## gaseous SnCl2(NMe2)2, name: dichlorobis(dimethylamido)tin
binary-encounter-Bethe (BEB) theory on G0W0 levels//ωB97X-D3(BJ) results
remark: not checked against measurements
electron energy at the peak of the ionization cross section: 71 eV

## gaseous Si(CH2Ph)(OMe)3, name: (benzyl)trimethoxysilane
binary-encounter-Bethe (BEB) theory on G0W0 levels//ωB97X-D3(BJ) results
remark: not checked against measurements
electron energy at the peak of the ionization cross section: 76 eV